{"formula": "aqueous reaction with reactants H2O2 and Si(OH)3(PH2) and products H2O and Si(OH)3(OPH2)", "case": "in pure water, 1 M undissociated molecules, continuum solvation only", "xc": "LC-ωPBE-D3(BJ)/SMD//B3LYP-D4", "remark": "checked against only a few measurements", "Gibbs free energy change for the reaction at 25 °C [kJ/mol]": -397.1}
{"formula": "reaction of H3PO4 with AlCl2(NH2)(H2O) in aqueous solution to form NH3 and P(O)(OH)2(OAlCl2(H2O))", "case": "in pure water, 1 M undissociated molecules, continuum solvation only", "xc": "r²SCAN-D4/SMD//B3LYP-D4", "remark": "checked against only a few measurements", "Gibbs free energy change for the reaction at 25 °C [kJ/mol]": 2.3}